We ran r2SCAN+rVV10 on ScRhCl₆ in C2 and found that its electron effective mass me* at 5° to [101] is 1.8 mₑ, its electron mass parallel to the b-axis is 6.2 mₑ and its electron effective mass me* at 5° to [10−1] is 22 mₑ.